## ScZr6Zn (Amm2)
r²SCAN results
ΔH_f: 0.02 eV atom⁻¹

## AgNiFeF6 (P-31c)
r2SCAN+U results
ΔH_f: -2.18 eV atom⁻¹

## La₂Rh₃Si (R3̄m)
r²SCAN results
ΔH_f: -0.92 eV atom⁻¹

## Y₂CrO₅ (Pnma)
r2SCAN+U results
ΔH_f: -3.28 eV atom⁻¹

## Ag₅AsSe₆ (C2/m)
r²SCAN results
ΔH_f: -0.08 eV atom⁻¹

## K₃CePu₂S₆ (C2/m)
r2SCAN+rVV10 results
ΔH_f: -2.03 eV atom⁻¹

## CaAu3Ge (I4mm)
r²SCAN results
ΔH_f: -0.47 eV atom⁻¹

## C₈H₁₈N₂S (P1̄)
r2SCAN+rVV10 results
ΔH_f: -0.10 eV atom⁻¹

## PdAuS₂ (R3̄m)
r²SCAN results
ΔH_f: -0.20 eV atom⁻¹

## C₁₉H₁₅ClN₂O (P1̄)
r2SCAN+rVV10 results
ΔH_f: -0.06 eV atom⁻¹

## MnSc₂VO₆ (P1)
r2SCAN+U results
ΔH_f: -3.10 eV atom⁻¹

## Fr₂Cu₂TiTe₄ (C222)
r2SCAN+rVV10 results
ΔH_f: -0.83 eV atom⁻¹

## RbAuPaSe₃ (Cmcm)
r2SCAN+rVV10 results
ΔH_f: -1.28 eV atom⁻¹

## NaTlCu₂F₈ (I422)
r2SCAN+U results
ΔH_f: -2.15 eV atom⁻¹

## La2Pd5Ge (I4mm)
r²SCAN results
ΔH_f: -0.80 eV atom⁻¹

## FeRh₃Ir₄ (C2/m)
r²SCAN results
ΔH_f: -0.05 eV atom⁻¹

## Cs₃CuCd₂Cl₉ (C2/m)
r2SCAN+U+rVV10 results
ΔH_f: -1.65 eV atom⁻¹

## PbScInCl6 (P312)
r2SCAN+rVV10 results
ΔH_f: -1.78 eV atom⁻¹

## CdWSbO₆ (P4₂nm)
r2SCAN+U results
ΔH_f: -1.79 eV atom⁻¹

## Fr₂TlBiCl₆ (P2₁/c)
r2SCAN+rVV10 results
ΔH_f: -1.71 eV atom⁻¹

## HfZrCu₄Al₂ (P6̄m2)
r²SCAN results
ΔH_f: -0.38 eV atom⁻¹

## Sr₂FeWO₆ (P1̄)
r2SCAN+U results
ΔH_f: -2.67 eV atom⁻¹

## MgIrB4 (Pbam)
r²SCAN results
ΔH_f: -0.25 eV atom⁻¹

## BaMgP (P4/nmm)
r2SCAN+rVV10 results
ΔH_f: -0.92 eV atom⁻¹

## C₁₁H₁₁NO₅Zn (P2₁)
r2SCAN+rVV10 results
ΔH_f: -0.44 eV atom⁻¹

## LiBC₂O₄F₂·2H₂O (P2₁/c)
r2SCAN+rVV10 results
ΔH_f: -1.68 eV atom⁻¹

## CuInCl₄ (I4̄)
r2SCAN+rVV10 results
ΔH_f: -1.11 eV atom⁻¹

## YCuTeS (R-3m)
r²SCAN results
ΔH_f: -1.30 eV atom⁻¹

## CdVO₃F (P2₁/m)
r²SCAN results
ΔH_f: -2.33 eV atom⁻¹

## BaCaAu₂Al₂ (P3̄m1)
r²SCAN results
ΔH_f: -0.64 eV atom⁻¹

## NaCaCoF₆ (C2)
r2SCAN+U results
ΔH_f: -3.06 eV atom⁻¹

## K2MnBr4Cl2 (C2/m)
r2SCAN+U+rVV10 results
ΔH_f: -1.40 eV atom⁻¹